TiW (P4/mmm)
functional: r2SCAN
formation energy from the elements: 0.13 eV/atom

B20 CoGe (P213)
functional: PBE
V/N: 12.5 Å3/atom

Sc2Au2O3Se3 (C2)
functional: PBE
remark: doubtful: the gap is so narrow that the bands may be crossed or inverted
calculated min. direct gap: 0.497 eV

Fe (Fm-3m)
functional: optB86b-vdW
remark: doubtful
D(E) averaged from about 0.2 eV below to about 0.2 eV above EF: 1.689 states/eV per atom
mean magnitude of the group velocity on the Fermi surface: 3.673 10⁵ m/s
Hill shear modulus: 180.9 GPa
modulus of elasticity (Hill average): 452.7 GPa
stiffness matrix element C11: 448.3 GPa
stiffness matrix element C12: 230.3 GPa
lab value: Fe (Im-3m): shear modulus = 81.6 GPa (293 K, soft); Fe (bcc, Im-3m): Young's modulus = 211 GPa